DFT results

Q: What does RPBE give for the phosphorus interstitial (P(i)) in NbSi2 [P6_222, #180] (remark: not checked against measurements)?
A: The formation energy relative to that of P's most stable site (extreme Nb-rich limit, where a native defect costs no energy) is 4.25 eV, the formation energy relative to that of P's most stable site (extreme Si-rich limit, where a native defect costs no energy) is 2.17 eV and the formation energy relative to that of P's most stable site (chemical potentials midway between their two extremes) is 3.20 eV.

Q: What does r²SCAN give for off-center P_Ti in Si2Ti [Fddd, #70] (a < b < c) (remark: not checked against measurements)?
A: The formation energy relative to that of P's most stable site (extreme Ti-rich limit, where a native defect costs no energy) is 5.86 eV, the formation energy relative to that of P's most stable site (extreme Si-rich limit, where a native defect costs no energy) is 0.38 eV and the formation energy relative to that of P's most stable site (chemical potentials midway between their two extremes) is 3.12 eV.